In8N5P3 (Pm), neutral interstitial H, 32-atom supercell, referenced to the pure elements; MS0 (remark: doubtful: it includes the strain energy of another functional's geometry); defect formation energy 0.28 eV
Pt2Rh5 (I4/mmm), neutral Rh-site vacancy (site 1 of 3), in the rhodium-rich limit, using a cell of 35 atoms; PET-OMat-S (machine-learned potential); defect formation energy 1.85 eV